First-principles data

At the harmonic transition-state theory on optB88-vdW//rev-vdW-DF2 level, the reaction Ru(C6H6)(chd)* → Ru(chd)* + C6H6* on Ru(0001) precovered with 7.5 H per nm² (1.59 nm² cell, chd: 1,3-cyclohexadiene) (remark: the same calculation in rev-vdW-DF2 missed its lab check on clean surfaces' barriers; the path may rise further; only an estimate, as no saddle converged; may be too fast, as any rise to the separated fragments isn't counted) shows a log10 of the forward rate constant in s⁻¹ (200 °C) of 3.2, a log10 of the forward rate constant in s⁻¹ (300 °C) of 4.8 and a log10 of the forward rate constant in s⁻¹ (400 °C) of 5.9.
At the harmonic transition-state theory on RPBE//rev-vdW-DF2 level, the conversion of adsorbed H$_{2}$O and adsorbed bromine into adsorbed HBr and adsorbed OH on W(110) shows a log10 of the forward rate constant in s⁻¹ (200 °C, per site at unit coverages) of 0.1, a log10 of the forward rate constant in s⁻¹ (300 °C, per site at unit coverages) of 2.3, a log10 of the forward rate constant in s⁻¹ (400 °C, per site at unit coverages) of 3.8 and a log10 of the backward rate constant in s⁻¹ (300 °C, per site at unit coverages) of 12.3.
According to harmonic transition-state theory on rev-vdW-DF2, the elementary step SiH$_{3}$N(CH$_{3}$)$_{2}$* → SiH$_{2}$N(CH$_{3}$)$_{2}$* + H* on the Si-terminated (210) surface of HfSi (cell with b < c < a) (remark: this method missed its lab check on barriers) has a log10 of the forward rate constant in s⁻¹ (200 °C) of 12.8, a log10 of the forward rate constant in s⁻¹ (300 °C) of 12.9, a log10 of the forward rate constant in s⁻¹ (400 °C) of 12.9, a log10 of the backward rate constant in s⁻¹ (300 °C, per site at unit coverages) of 10.4 and a log10 of the reaction probability per collision from the gas (300 °C) of 0.0.
According to harmonic transition-state theory on RPBE//rev-vdW-DF2, the reaction Al(CH3)2F* → Al(CH3)F* + CH3* on Al/Ni-terminated NiAl(110) has a log10 of the forward rate constant in s⁻¹ (200 °C) of 8.8, a log10 of the forward rate constant in s⁻¹ (300 °C) of 9.5, a log10 of the forward rate constant in s⁻¹ (400 °C) of 9.9, a log10 of the backward rate constant in s⁻¹ (300 °C, per site at unit coverages) of 11.6 and a log10 of the reaction probability per collision from the gas (300 °C) of -4.3.